Computed values

Calculations on La2Ir4AuAs3 [P-4m2] with DFT-r2SCAN yield an interband ε2 (0.5 eV) of 25, an interband ε2 (0.75 eV) of 27, an interband ε2 (1 eV) of 24, an interband ε2 (1.25 eV) of 28, an interband ε2 (1.5 eV) of 25 and an interband ε2 (2 eV) of 19. Calculations on Hf5Al3 [P63/mcm] with DFT-r2SCAN yield a density of 10 g/cm³. Calculations on Rb2NaZn2H5C4O14 [P21/c] with r²SCAN+rVV10 yield a hole mass (at 4° from the normal to the ab plane) of 6.0 m_e, a hole mass (at 4° from a) of 24 m_e and a hole mass (along b) of 36 m_e. With DFT-r2SCAN, we obtain for FeSc7Cl12 [R-3] a nearest neighbours (Fe–Sc) of 2.38 Å and a nearest neighbours (Sc–Cl) of 2.51 Å. Calculations on Sr4SbNTe [Cmcm] with r²SCAN+rVV10 yield a nearest neighbours (Sr–N) of 2.54 Å, a nearest neighbours (Sr–Sb) of 3.33 Å and a nearest neighbours (Sr–Te) of 3.40 Å. With r²SCAN+rVV10, we obtain for K2CaMgP2 [Ibam] a mean Bader charge (K) of 0.75 e, a mean Bader charge (Ca) of 1.35 e, a mean Bader charge (Mg) of 1.58 e and a mean Bader charge (P) of -2.22 e. Calculations on YTi2Pt9 [P4/mmm] with DFT-r2SCAN yield an electrons per atom (filled shells, Y 4d) of 2.2, a band centre from the Fermi level (filled shells, Y 4d) of -3.67 eV, an electrons per atom (filled shells, Ti 3d) of 2.7, a band centre from the Fermi level (filled shells, Ti 3d) of -3.18 eV, an electrons per atom (filled shells, Pt 5d) of 9.0 and a band centre from the Fermi level (filled shells, Pt 5d) of -3.67 eV. Calculations on V3Ru3Pt2 [Pmmm] with DFT-r2SCAN yield a volume of 13.9 Å³ per atom. Calculations on CaAgIn2 [Cmcm] with DFT-r2SCAN yield a mean Bader charge (Ca) of 1.38 e, a mean Bader charge (Ag) of -0.82 e and a mean Bader charge (In) of -0.28 e. Calculations on La3MnGaS7 [P63] with r²SCAN shifted to the HSE06 gap yield an onset of direct absorption at 1 per μm of 3.14 eV, a calculated onset above band gap of 0.10 eV, an onset of direct absorption at 10 per μm of 3.46 eV, a direct absorption at 589 nm of 0.00 per μm and an efficiency of an ideal solar cell 0.5 μm thick by direct absorption of 3.0 %. With DFT-r2SCAN, we obtain for Nb3V [Cmcm] a mean Bader basin volume (Nb) of 18.1 Å³ and a mean Bader basin volume (V) of 14.4 Å³. With r²SCAN+rVV10 shifted to the HSE06 gap, we obtain for Rb3CuS2 [R-3c] a refractive index at 589 nm (across c) of 1.85 and a refractive index at 589 nm (along c) of 2.02. With DFT-r2SCAN, we obtain for Zr2Ni2Sn [P4/mbm] an interband ε2 (0.5 eV) of 26, an interband ε2 (0.75 eV) of 38, an interband ε2 (1 eV) of 41, an interband ε2 (1.25 eV) of 33, an interband ε2 (1.5 eV) of 26 and an interband ε2 (2 eV) of 25. With DFT-r2SCAN, we obtain for IrZnGe2 [Cmcm] a states at the Fermi level per eV per atom of its element (Ir 5d) of 0.36, a states at the Fermi level per eV per atom of its element (Zn 3d) of 0.011, a states at the Fermi level per eV per atom of its element (Ge 4s) of 0.043 and a states at the Fermi level per eV per atom of its element (Ge 4p) of 0.26. Calculations on Ra2OsO5(OH) [Cm] with DFT-r2SCAN yield a field gradient Vzz (Ra) of 18.5 ×10²¹ V/m², a field gradient's asymmetry (Ra) of 0.56, a field gradient Vzz (H) of 4.15 ×10²¹ V/m², a field gradient's asymmetry (H) of 0.02, a quadrupole coupling size (H) of 0.287 MHz and a highest NQR line (H) of 0.217 MHz. Calculations on Na2MnSb2S6 [C2/m] with DFT-r2SCAN yield a states at Fermi level with spin-orbit coupling of 0.32 per eV per atom. Calculations on CaLaPtGe2 [C2/m] with DFT-r2SCAN yield a bulk modulus of 75 GPa. Calculations on Sr2Rh3ZnSn4 [P-4m2] with DFT-r2SCAN yield a states at the Fermi level of 0.63 per eV per atom. With DFT-r2SCAN, we obtain for HfIr3Zn2 [Cmmm] an interband ε2 (3 eV) of 15 and an interband ε2 (5 eV) of 12. With r²SCAN with spin–orbit coupling, we obtain for C10H10MnN8O6 [P-1] a magnetic anisotropy constant of 0.0083 MJ/m³, a magnetic anisotropy energy of 0.018 meV per magnetic atom and a spin magnetisation of 0.17 T. Calculations on Pd8Ge [I4/mmm] with DFT-r2SCAN yield an interband ε2 (3 eV) of 11 and an interband ε2 (5 eV) of 5.5. Calculations on Hf3V2Ga6 [Pmmn] with DFT-r2SCAN yield an elastic constant (C11) of 242 GPa, an elastic constant (C12) of 64.5 GPa, an elastic constant (C13) of 55.8 GPa, an elastic constant (C22) of 246 GPa, an elastic constant (C23) of 70.7 GPa and an elastic constant (C33) of 240 GPa. Calculations on CuGaAl [F-43m] with DFT-r2SCAN yield a shear modulus of 53.4 GPa, a Young's modulus of 137 GPa, a Poisson ratio of 0.28, a density of 5.69 g/cm³, a hydrostatic bulk modulus of 106 GPa and a universal anisotropy index of 0.29. Calculations on La2Rh3AuGe4 [P-4m2] with DFT-r2SCAN yield an absorption of a small sphere in water (400 to 700 nm) of 22 μm²/μm³ and an absorption of a small sphere in water (700 to 1350 nm) of 6.8 μm²/μm³. Calculations on NbRh5Pt6 [Immm] with DFT-r2SCAN yield a resistivity times mean free path along worst axis of 10.4 ×10⁻¹⁶ Ω m². With DFT-r2SCAN, we obtain for CeNpS4 [P4/mmm] a net moment of 0.00 μB per atom. Calculations on SrYAl3O7 [Cmm2] with DFT-r2SCAN yield a mean Bader charge (Sr) of 1.65 e, a mean Bader charge (Y) of 2.30 e, a mean Bader charge (Al) of 2.55 e and a mean Bader charge (O) of -1.66 e. Calculations on PbSb4S7 [P21/m] with r²SCAN+rVV10 yield a field gradient Vzz (Pb) of -9.54 ×10²¹ V/m² and a field gradient's asymmetry (Pb) of 0.56. With DFT-r2SCAN, we obtain for LiCa2RuO6 [P21/c] a quadrupole coupling size (Ca) of 1.74 MHz, a highest NQR line (Ca) of 0.368 MHz, a field gradient Vzz (Ru) of 3.55 ×10²¹ V/m², a field gradient's asymmetry (Ru) of 0.41, a quadrupole coupling size (Ru) of 39.4 MHz and a highest NQR line (Ru) of 11.5 MHz. With DFT-r2SCAN, we obtain for CaAlB14 [Imma] a permittivity at 633 nm (ε1) of 5.9 and a permittivity at 633 nm (ε2) of 2.3. With r²SCAN+rVV10, we obtain for YMnInS3 [Pnma] a mean Bader charge (Y) of 2.00 e, a mean Bader charge (Mn) of 1.13 e, a mean Bader charge (In) of 0.69 e and a mean Bader charge (S) of -1.27 e. Calculations on ZrTaPd14 [P4/mmm] with DFT-r2SCAN yield an interband ε2 (0.5 eV) of 66, an interband ε2 (0.75 eV) of 43, an interband ε2 (1 eV) of 30, an interband ε2 (1.25 eV) of 23, an interband ε2 (1.5 eV) of 23 and an interband ε2 (2 eV) of 35.